Simulation summary

At the r²SCAN level, the (10-13) surface of UReB3 [P63/mmc] shows a surface formation energy of 3.0 J/m².